According to PBEsol, AgAsF4 (Cmmm, orthorhombic) (on the lattice of AgSbF4) has a calculated Eg^dir of 1.645 eV.
According to PET-OMat-S (machine-learned potential), ZrRuPdSi2 (I-4m2, tetragonal) has a c44 of 72.78 GPa, a VRH Poisson's ratio of 0.293, a polycrystalline longitudinal elastic wave velocity vl of 6.178 km s⁻¹, an isotropic aggregate VS of 3.346 km s⁻¹ and a Debye temperature from elastic constants of 443.5 K.
According to rVV10, TiMo3S8 (P-6m2) has a mass per unit volume of 4.364 g/cm^3, a mean nearest-neighbour (NN) spacing of 2.439 Å, an a-axis lattice constant of 3.250 Å, a cell parameter along the c axis of 24.63 Å and a mean S-site bond distance (CN = 3) of 2.439 Å.
At the PET-OMat-S+D3(BJ) (machine-learned potential) level, Ga5AlP4As2 (Cm, monoclinic) (-3% biaxial strain in the (100) plane) shows a strain energy of 15.66 meV atom⁻¹ and a mean in-plane normal stress in the tension-positive convention of -4.118 GPa.
According to MACE-MPA-0 (machine-learned potential), B2AsSb (P-4m2, tetragonal) has a volume per atom of 16.0 Å³/atom.
At the PBE level, Mg3Cu5O8 (Pm, monoclinic) shows an E_f of -1.19 eV/atom.
According to PBEsol, Ge3SiO8 (R-3, rhombohedral) (+2.4% biaxial strain in the (0001) plane) (remark: doubtful) has a static dielectric constant of 21.0.
According to WC, chalcopyrite CuGaSe2 (I-42d, tetragonal) (remark: doubtful: the gap is so narrow that the bands may be crossed or inverted) has a calculated Eg^dir of 0.068 eV. Experimentally, CuGaSe2 (I-42d) has a band gap of 1.68 eV (chalcopyrite, 300 K).
According to r2SCAN, YGa4AlN6 (P3m1) has a conduction-band effective mass of 0.20 m_e.
At the PBE level, Ni3CoB4 (Pm, monoclinic) (remark: doubtful: it includes the strain energy of another functional's geometry) shows an E_f of -0.26 eV/atom.
At the PET-OMat-S (machine-learned potential) level, rock-salt TiN (Fm-3m) (+1.5% uniaxial strain along [001]) shows a lowest zone-centre optic mode frequency (negative when imaginary) of 447.3 1/cm.
According to HSE06+D3(BJ), a 2D sheet of Bi2Te3 has a calculated band gap Eg of 1.61 eV.
At the PBE level, Pb (Fd-3m) (at 1.5 GPa) shows a density of states within about 0.2 eV of the Fermi energy of 0.228 states/eV per atom and a mean magnitude of the group velocity on the Fermi surface of 9.374 10⁵ m/s.
According to LDA, PbZnNCl (P3m1) has a conduction-band effective mass of 0.33 m_e.
According to PBEsol+D3(BJ), HgZn2SeTe2 (P3m1, trigonal) (-3.6% biaxial strain in the (0001) plane) (remark: without LO-TO splitting) has a highest phonon wavenumber at q = 0 (without LO–TO splitting) of 244 1/cm.
According to PBEsol, Pb3HfZrTiO9 (P3m1, trigonal) has a hole effective mass mh* harmonically averaged over directions of 0.679 m_e.
According to WC, Hf3NbO8 (P-4m2) (remark: doubtful: it includes the strain energy of another functional's geometry) has an E_f of -3.25 eV/atom.
According to LAK, Ta2SiGe (Pmmm, orthorhombic) has an E_f of -0.05 eV/atom.
According to WC, FeNi7 (Fm-3m, cubic) has a net spin moment of 0.89 μ_B/atom.
According to SevenNet-0 (machine-learned potential), Hf2GeSiO8 (I-4, tetragonal) has a VRH shear modulus G of 91.14 GPa, a Young's modulus (Voigt–Reuss–Hill average) of 241.1 GPa, a c11 of 398.5 GPa, a c12 of 182.1 GPa, a c13 of 142.5 GPa and a c33 of 325.2 GPa.
According to MACE-MPA-0 (machine-learned potential), Co2Pd (P4/mmm) has a volume per atom of 16.2 Å³/atom.
At the PBE level, Li8SrCaB4O12 (P2/m) (+4.5% shear strain between [001] and [010]) shows a mean nearest-neighbour (NN) spacing of 1.652 Å, a shortest O–neighbor distance in the first coordination shell of 1.388 Å and a largest O–ligand distance in the first coordination shell of 1.406 Å.
At the PBEsol level, Mg6SnSb (Amm2, orthorhombic) (remark: doubtful) shows a density of states within about 0.2 eV of the Fermi energy of 0.419 states/eV per atom.
At the r2SCAN level, a 2D sheet of TaMoSeTe3 (+0.5% uniaxial strain in its plane, at right angles to a shortest lattice vector) shows an in-plane lateral strain of -0.041 %.